DFT results

r2SCAN+rVV10 predicts that a (11-20)-oriented FeNaSe2 surface (R3, rhombohedral) has a surface formation energy of 0.5 J m⁻².
r2SCAN predicts that Mn2Al9 (Cmcm) has a highest magnetic moment on any atom of 3.22 μ_B, a spontaneous magnetization of 0.00 T, an absolute spin polarisation at the Fermi level of 0.00 % and an energy advantage of parallel spin alignment over the best alternative arrangement of -86 meV per magnetic atom.
r2SCAN+U predicts that TaMnBaO5 (P-1, triclinic) has a V/N of 14 A^3/atom.
r2SCAN predicts that Pd7Fe (I4/mmm, tetragonal) has a stabilisation energy of spiral magnetic order with respect to the lowest-energy collinear order of 0.0 meV per magnetic atom, a fractional lowering of the spin-twist energy by competing exchange of 0.00 %, a deviation from collinearity of the nearest mutually rotated spins in the spin spiral of 0.00 degrees and a magnitude of the spin-spiral wave vector q of 0 ° per nm.